Computed values

formula  symmetry  case  theory  work function [eV]
Ca2BiO4  Pbam  (011)-oriented surface  r²SCAN+rVV10  4.0